Computed values

According to MACE-MPA-0 (machine-learned potential), W$_2$CoAg (Pmm2) (at 8 GPa) has a volume of 14 Å³ per atom.